Compound, Symmetry, Case, Theory, Remark, Result
ThOsH6, R-3m, -, PBEsol+SOC, -, bulk modulus 110 GPa
orthorhombic As2BeSr2, "Cmc21, orthorhombic", -, HSE, doubtful, theoretical band gap 0.2 eV
cubic NbPt3, "Pm-3m, cubic", -, MACE-MPA-0 (machine-learned potential), -, formation energy -0.5 eV per atom
CuPt-ordered AlAs2Ga, -, -, GGA-PBEsol, without LO-TO splitting, highest zone-center phonon 352 cm⁻¹
Zr2Pd3Ag, P4mm, -, r²SCAN, -, lattice constant a 3.478 Å; lattice constant c 8.710 Å; density 9.605 g/cm³; mean distance to the nearest neighbour 2.812 Å; mean distance from Zr to its 10 nearest neighbours 2.862 Å
tetragonal AlP, "P42/mnm, tetragonal", under biaxial strain of -1.5% in the (100) plane, PET-OMat-S+D3(BJ) (machine-learned potential), -, volume 21 Å³ per atom
orthorhombic Ba2O5RbTa, "Immm, orthorhombic", under biaxial strain of -1.6% in the (010) plane, r2SCAN+D3(BJ), -, lowest optical phonon at the zone centre (negative if imaginary) 63.19 cm⁻¹; mean electronic relative permittivity 3.899; long-wavelength refractive index (mean over directions) 1.975
rhombohedral BiBr6KNa2, "R3, rhombohedral", -, PET-MAD-S 1.6 (machine-learned potential), -, formation energy -1.6 eV per atom
MgGe4Se5, C2/m, -, PBE0, -, theoretical smallest direct gap 1.329 eV
orthorhombic Al3As3GaP, "Amm2, orthorhombic", under biaxial strain of -3% in the (001) plane, GGA-PBEsol, -, lowest optical phonon at the zone centre (negative if imaginary) 59.97 cm⁻¹; mean lattice thermal conductivity at 300 K 35.43 W/(m K); mean lattice thermal conductivity at 300 K with a single isotope of each element 35.83 W/(m K)
orthorhombic Mo2NbSi6, "C222, orthorhombic", under biaxial strain of +2% in the (001) plane, sX-LDA, -, density of states within about 0.2 eV of the Fermi level 0.247 states/eV per atom
trigonal AlAsGaN, "P3m1, trigonal", -, HSE, doubtful: it includes the strain energy of another functional's geometry, formation energy -0.3 eV per atom
tetragonal I3Li2Tl, "P-4m2, tetragonal", at 3 gigapascals, PET-MAD-S 1.6 (machine-learned potential), -, volume 30 Å³ per atom
orthorhombic C2Ge2Si3Sn, "Pmm2, orthorhombic", -, r²SCAN, -, volume 16 Å³ per atom
orthorhombic Al2GaIn3Sb6, "Pmm2, orthorhombic", -, mBEEF, -, hole mass (harmonic mean over directions) 0.074 m_e
triclinic InPS3Se, "P1, triclinic", -, r²SCAN, -, formation energy -0.5 eV per atom
rhombohedral BaCaGaIr, "R3m, rhombohedral", -, GGA-PBEsol, -, formation energy -0.4 eV per atom
trigonal Al2GaSb3, "P3m1, trigonal", at 6 gigapascals, PET-OMAD-S (machine-learned potential), -, volume 26 Å³ per atom
orthorhombic Cr5Pb, "Cmmm, orthorhombic", -, GGA-PBEsol, doubtful, volume 13 Å³ per atom
cubic MgSr2Zn, "Fm-3m, cubic", -, HISS, -, volume 34 Å³ per atom
orthorhombic CaCu2Ga4Y, "Amm2, orthorhombic", -, HISS, -, theoretical band gap 0.0 eV
tetragonal CdO2Zn, "P4/mmm, tetragonal", -, vdW-DF2, -, lowest optical phonon at the zone centre (negative if imaginary) -139.6 cm⁻¹
Rb4TlF5, I4, -, GGA-PBEsol, -, volume 22 Å³ per atom
Cd2GeSiP4, I-4, at 3 GPa, r²SCAN, -, lattice constant a 5.666 Å; lattice constant c 10.51 Å; density 4.425 g/cm³; mean distance to the nearest neighbour 2.318 Å; mean distance from the P site to its 4 nearest neighbours 2.402 Å
tetragonal Al2SrTe4, "I422, tetragonal", -, WC, -, volume 32 Å³ per atom
monoclinic CsO3RbSn2, "C2, monoclinic", -, GGA-PBEsol, -, bulk modulus 22 GPa
monoclinic Cd4SSe3, "Cm, monoclinic", -, MACE-MPA-0 (machine-learned potential), without LO-TO splitting, highest zone-center phonon 234 cm⁻¹
PbSn2Te3, P-3m1, -, HSE, -, theoretical band gap 0.4 eV
tetragonal LaNb4Ru6Y, "I4/mmm, tetragonal", -, HSE, -, bulk modulus 176 GPa
monoclinic PS2Ti2, "C2/m, monoclinic", -, HSE06+D3(BJ), -, volume 16 Å³ per atom
SrZr2Pt2, I4/mmm, -, LDA, -, formation energy -0.8 eV per atom
rhombohedral CNH6F, "R3m, rhombohedral", -, PET-OMAD-S+D3(BJ) (machine-learned potential), -, lowest optical phonon at the zone centre (negative if imaginary) 124.2 cm⁻¹